r²SCAN+rVV10 run on Al(100) grown on BiOI(001), coincidence cell 2 (remark: this method failed a lab check: work of separation) finished: W_sep = 0.259 J m-2
r²SCAN+rVV10 run on Fm-3m TaC(100) on P6/mmm YB2(10-11) finished: W_sep = 2.29 J m-2, shortest interfacial contact distance = 1.57 Å, work function of TaC minus that of YB₂ = 0.189 eV
r2SCAN run on monoclinic FeMn₃P₄ (Pm) finished: computed energy band gap = 0.00 eV
r²SCAN+rVV10 with HSE06 band edges run on CaTe(100)/Ca₄Al₆O₁₃(100) heterointerface finished: hole barrier from CaTe into Ca₄Al₆O₁₃ = 4.05 eV, electron barrier from Ca₄Al₆O₁₃ into CaTe = 0.478 eV
r²SCAN+rVV10 with HSE06 band edges run on monolayer PbBi₂Te₄ stacked on monolayer antimonene (remark: unreliable, as it has next to no gap) finished: electron barrier from antimonene into PbBi₂Te₄ = -1.48 eV
r²SCAN with HSE06 band edges run on film of ZrSi on AlAs(001) (remark: this method failed a lab check: a barrier's change between two contacts on one III–V crystal; this method failed a lab check: a barrier's change between two nitrides or other such compounds on Si or Ge) finished: ΦBn = 0.759 eV, ΦBp = 1.23 eV
r2SCAN run on CaMg5Bi4 (P-3m1) finished: theoretical density = 5.71 g cm⁻³, formation energy with respect to competing phases = 5 meV per atom, E_coh = 2.49 eV atom⁻¹
r²SCAN+rVV10 with HSE06 band edges run on In(101) contact to NdBO₃(011), coincidence cell 3 (remark: this method failed a lab check: a barrier's change between two metals on one substrate; 4f levels left out) finished: ΦBn = 2.78 eV, ΦBp = 3.65 eV
r²SCAN+rVV10 run on MoSe₂(0001) grown on Sb₂Te₃(0001) finished: W_sep = 0.281 J m-2, shortest interfacial contact distance = 3.62 Å, interface dipole Δ = 0.0362 eV
r²SCAN+rVV10 with HSE06 band edges run on Mg₃Sb₂(0001)/YI₃(0001) heterointerface finished: hole barrier from Mg₃Sb₂ into YI₃ = 3.20 eV, electron barrier from YI₃ into Mg₃Sb₂ = 0.337 eV
r²SCAN+rVV10 run on CuAlS₂(103) grown on CaO(100) finished: W_sep = 0.598 J m-2, shortest interfacial contact distance = 1.74 Å, interface dipole Δ = 1.89 eV
r²SCAN+rVV10 run on Cd(0001) grown on Ba₄As₂O(101) (remark: this method failed a lab check: work of separation) finished: W_sep = 0.854 J m-2
r²SCAN+rVV10 with HSE06 band edges run on InAs(100)/Cu₂ZnSiTe₄(001) heterointerface finished: hole barrier from InAs into Cu₂ZnSiTe₄ = 0.519 eV, electron barrier from Cu₂ZnSiTe₄ into InAs = -0.0685 eV
r²SCAN+rVV10 run on Fm-3m Cu(111) on P-1 HfZrO4(110) [baddeleyite (110)], fit 4 (remark: this method failed a lab check: work of separation) finished: W_sep = 1.11 J m-2
r²SCAN+rVV10 run on Fm-3m TiN(100) on P-3m1 TiS2(0001) finished: shortest interfacial contact distance = 2.56 Å, interface dipole Δ = -3.08 eV
HSE06 + SOC run on In0.5Ga0.5P/In0.6875Al0.3125P on GaAs(001) finished: electron barrier from In₀.₅Ga₀.₅P into In₀.₆₈₇₅Al₀.₃₁₂₅P = 0.122 eV, hole barrier from In₀.₅Ga₀.₅P into In₀.₆₈₇₅Al₀.₃₁₂₅P = 0.0743 eV, computed Eg(In₀.₅Ga₀.₅P) = 1.94 eV, computed Eg(In₀.₆₈₇₅Al₀.₃₁₂₅P) = 2.14 eV
r²SCAN+rVV10 run on I4/mmm In(101) on P63/mmc Ru2B3(10-12), fit 3 finished: W_sep = 2.41 J m-2, shortest interfacial contact distance = 2.41 Å, work function of In minus that of Ru₂B₃ = -1.03 eV
r²SCAN+rVV10 with HSE06 band edges run on monolayer HfNCl stacked on monolayer SnSe₂ (remark: this method failed a lab check: barrier for holes) finished: hole barrier from SnSe₂ into HfNCl = 0.958 eV
r²SCAN+rVV10 run on Fm-3m MnO(100) on F-43m InAs(100) finished: W_sep = 0.841 J m-2, shortest interfacial contact distance = 2.25 Å, interface dipole Δ = -0.719 eV
r2SCAN run on film of Pd on GaAs(110) finished: γ_int = -1.61 J m-2
a dielectric-dependent hybrid + SOC run on BaTiO₃/Ba₀.₅Sr₀.₅TiO₃ heterojunction, (001) orientation, at the in-plane lattice constant of SrTiO₃ (remark: this method failed a lab check: barrier for electrons) finished: electron barrier from BaTiO₃ into Ba₀.₅Sr₀.₅TiO₃ = 0.0798 eV
r²SCAN+rVV10 run on monolayer InOBr stacked on monolayer SbI₃ finished: Eb = 8.88 meV/Å², interlayer distance = 3.63 Å, interface dipole Δ = 0.00104 eV
r²SCAN+rVV10 run on ThTe(110) grown on Mg₂Ge(111) (remark: this method failed a lab check: work of separation) finished: W_sep = 1.18 J m-2
HSE06 + SOC run on Si0.09375Ge0.90625/ZnS0.5Se0.3125Te0.1875 on Ge(110) finished: hole barrier from Si₀.₀₉₃₇₅Ge₀.₉₀₆₂₅ into ZnS₀.₅Se₀.₃₁₂₅Te₀.₁₈₇₅ = 1.37 eV, computed Eg(Si₀.₀₉₃₇₅Ge₀.₉₀₆₂₅) = 0.749 eV, computed Eg(ZnS₀.₅Se₀.₃₁₂₅Te₀.₁₈₇₅) = 2.19 eV
r²SCAN+rVV10 with HSE06 band edges run on R-3m NaYS2(10-14) on P4/nmm BaHfN2(001) finished: hole barrier from NaYS₂ into BaHfN₂ = -0.412 eV, electron barrier from BaHfN₂ into NaYS₂ = 0.627 eV
r²SCAN+rVV10 with HSE06 band edges run on GaSb(110)/Ta₃N₅(001) heterointerface finished: hole barrier from GaSb into Ta₃N₅ = 1.20 eV, electron barrier from Ta₃N₅ into GaSb = -0.423 eV
r²SCAN+rVV10 with HSE06 band edges run on P-3m1 Cs2PtC2(10-10) on I-4 Cu2ZnSnS4(001), fit 3 finished: hole barrier from Cs₂PtC₂ into Cu₂ZnSnS₄ = 0.839 eV, electron barrier from Cu₂ZnSnS₄ into Cs₂PtC₂ = 1.02 eV
r²SCAN with HSE06 band edges run on film of Nb on AlGaAs₂(001) (remark: this method failed a lab check: a barrier's change between two contacts on one III–V crystal; this method failed a lab check: a barrier's change between two nitrides or other such compounds on Si or Ge) finished: ΦBn = 0.894 eV, ΦBp = 0.845 eV
r²SCAN+rVV10 with HSE06 band edges run on MgAl₂Se₄(0001)/NdNbO₄(221̄) heterointerface (remark: 4f levels left out) finished: hole barrier from MgAl₂Se₄ into NdNbO₄ = 2.85 eV, electron barrier from NdNbO₄ into MgAl₂Se₄ = -0.380 eV
r²SCAN+rVV10 run on Au(100) grown on Ir(100) finished: W_sep = 3.43 J m-2, shortest interfacial contact distance = 2.62 Å, work function of Au minus that of Ir = -0.556 eV
r²SCAN+rVV10 with HSE06 band edges run on Co₂Si(101) contact to Dy₂O₃(110) (remark: this method failed a lab check: a barrier's change between two metals on one substrate; 4f levels left out) finished: ΦBn = 1.93 eV, ΦBp = 3.56 eV
r²SCAN+rVV10 with HSE06 band edges run on monolayer MoTe₂ stacked on monolayer Mo₀.₅W₀.₅Se₂ (remark: this method failed a lab check: barrier for holes) finished: hole barrier from Mo₀.₅W₀.₅Se₂ into MoTe₂ = -0.339 eV